{"compound": "amorphous InGaZnO4 (cooled at 270 K/ps)", "system": "O vacancy (charge +1; the missing O was bonded to 2 In and 1 Zn; nearest metals Zn at 1.9 Å, In at 2.2 Å, In at 2.5 Å, Zn at 2.8 Å and Zn at 3.1 Å)", "method": "HSE06 on r2SCAN geometries", "remark": "not checked against measurements; a learned potential made the glass; this form is never the stable one in HSE06", "standard deviation of the whole ESR pattern from In, Ga and H hyperfine splittings [mT]": 326.9, "standard deviation of the whole ESR pattern from In, Ga and H hyperfine splittings (without the nucleus that adds most) [mT]": 6.5, "participation ratio of the spin (as a share of a cell of about 170 atoms)": 0.040}